Computed values

| Formula | Case | Method | Remark | ¹⁷O QCC (C_Q) [MHz] |
|---|---|---|---|---|
| amorphous InGaZnO4 (cooled at 270 K/ps) | O atom (bonded to 2 In and 1 Zn; 3.61 Å from the defect) at an O vacancy holding two H (charge 0; as two H on metals; the missing O was bonded to 2 In and 1 Ga; nearest metals Ga at 1.8 Å, In at 2.3 Å, Zn at 2.8 Å, In at 2.9 Å and Zn at 3.5 Å) | LAK on r2SCAN geometries | such values missed their lab check; a learned potential made the glass; includes a lasting rearrangement of the glass | 3.95 |